[r2SCAN+rVV10] Hf6CN5 (P2/m), neutral O interstitial, 24-atom cell: N(E) within ~0.4 eV of EF = 0.185 states/eV per atom
[TASK] beta-TcCl3, free-standing 2D crystal, 1 layer: theoretical band-gap energy = 0.0 eV